| compound | case | theory | remark | distance of closest approach r_0 at E = 1000 eV [Å] | distance of closest approach r_0 at E = 3000 eV [Å] |
|---|---|---|---|---|---|
| neutral V atom interacting with a neutral Cr atom in vacuum | head-on impact, CM-frame energies, lowest electronic state obtained | scalar-relativistic PBE0 | not checked against measurements | 0.504 | 0.3378 |